{"formula": "interstitial C near the interface of SiO2 on the polar faces of 4H-SiC", "case": "1.0 Å into the amorphous SiO2 from interface 1, the Si face, (0001), of 4H-SiC against SiO2, bonded to 1 H + 1 O + 1 Si at charge +2, bonded to 1 O + 3 Si at charge -2", "xc": "HSE", "remark": "one site in one model; the defect moves or rebonds away from this site; this method missed its lab check", "E(+2/0) − EV in terms of the 4H-SiC valence band edge [eV]": 0.24, "depth of the +2/0 charge transition level below the conduction band edge of 4H-SiC [eV]": 2.89, "thermodynamic charge-state transition energy (+2/0) measured from the valence band top of amorphous SiO₂ [eV]": 2.47, "conduction band minimum of amorphous SiO₂ minus the (+2/0) charge transition level [eV]": 5.01}